Simulation summary

Ti3SnC in Cmcm, neutral Sn-on-C antisite, 30-atom cell; PBEsol (remark: doubtful: the average over energy may be far from the value at the Fermi level itself, and can even change the other way); near-Fermi-level density of states (DOS, window half-width ≈ 0.4 eV) 0.686 states/eV per atom
Ir-In compound Ir₈In in I4/mmm, tetragonal; HSE06; near-Fermi-level density of states (DOS, window half-width ≈ 0.4 eV) 0.742 states/eV per atom
CaCu2O3 in Pmmn, Ge substituting for Cu, 1 in 16; LDA; near-Fermi-level density of states (DOS, window half-width ≈ 0.4 eV) 0.294 states/eV per atom
FeRh₄ZnSnPb in I-4m2, tetragonal; vdW-DF-cx; near-Fermi-level density of states (DOS, window half-width ≈ 0.4 eV) 0.678 states/eV per atom; DOS spin polarization near EF -55.52 %; largest atomic spin magnetic moment 3.073 μ_B
C14 TaCo₂; r²SCAN; near-Fermi-level density of states (DOS, window half-width ≈ 0.4 eV) 1.234 states/eV per atom; DOS spin polarization near EF -16.02 %; largest atomic spin magnetic moment 1.688 μ_B
Mg-Rh-Pd-Ag compound Mg₄RhPd₂Ag in R-3m, rhombohedral, neutral V_Pd center, cell size N_atoms = 32; r²SCAN; near-Fermi-level density of states (DOS, window half-width ≈ 0.4 eV) 0.385 states/eV per atom
W-Rh-Co compound W₂RhCo in I4/mmm, tetragonal; HISS; near-Fermi-level density of states (DOS, window half-width ≈ 0.4 eV) 0.363 states/eV per atom
Ti3Cu3O in Fd-3m; r²SCAN; near-Fermi-level density of states (DOS, window half-width ≈ 0.4 eV) 0.862 states/eV per atom
L12 Ag₃In; PBEsol (remark: doubtful); near-Fermi-level density of states (DOS, window half-width ≈ 0.4 eV) 0.314 states/eV per atom
tantalum molybdenum nitride TaMoN in P4/nmm, tetragonal, Mn_Mo center, 1 of 8 replaced; HSE06; near-Fermi-level density of states (DOS, window half-width ≈ 0.4 eV) 0.255 states/eV per atom
zirconium gallium boride Zr₂GaB in R-3m, rhombohedral; HSE06; near-Fermi-level density of states (DOS, window half-width ≈ 0.4 eV) 0.406 states/eV per atom
SrMgPdAg in R3m, Pt substituting for Pd, 1 in 8; MS-B86bl; near-Fermi-level density of states (DOS, window half-width ≈ 0.4 eV) 0.376 states/eV per atom